Calculated properties

* amorphous In-Zn oxide (In:Zn = 1:5), Zn atom (neighbours O at 1.97, 1.98 and 1.99 Å; H at 1.66 Å; nearest metal Zn at 2.80 Å; 1.66 Å from the defect) at interstitial H (charge -1; as H on metal; nearest metals Zn at 1.7 Å, Zn at 1.7 Å, Zn at 2.9 Å, Zn at 3.1 Å and Zn at 3.2 Å): HSE06 on r²SCAN geometries (remark: such values missed their lab check; a learned potential made the glass; usually not the lowest form at this charge) quadrupole coupling C_Q of ⁶⁷Zn 12.7 MHz, field-gradient asymmetry η 0.44
* amorphous Ga-Zn mixed oxide with a molar Ga-to-Zn ratio of 1:5, Zn atom (bonded to 4 O; 2.72 Å from the defect) at an O vacancy (charge 0; the missing O was bonded to 1 Ga and 2 Zn; nearest metals Zn at 1.6 Å, Zn at 1.6 Å, Ga at 2.4 Å, Zn at 2.7 Å and Zn at 2.8 Å): r²SCAN (remark: such values missed their lab check; a learned potential made the glass) quadrupole coupling C_Q of ⁶⁷Zn -16.0 MHz, field-gradient asymmetry η 0.54